First-principles data

gaseous SiF3(hmds), name: (bis(trimethylsilyl)amino)trifluorosilane / G0W0@ωB97X-D3(BJ)//ωB97X-D3(BJ) (remark: not checked against measurements) / binding energy of occupied level 22 (counted from the highest, with levels of like energy grouped) 22.2 eV / binding energy of occupied level 23 (counted from the highest, with levels of like energy grouped) 23.1 eV / binding energy of occupied level 24 (counted from the highest, with levels of like energy grouped) 25.9 eV / binding energy of occupied level 25 (counted from the highest, with levels of like energy grouped) 37.3 eV / binding energy of occupied level 26 (counted from the highest, with levels of like energy grouped) 38.1 eV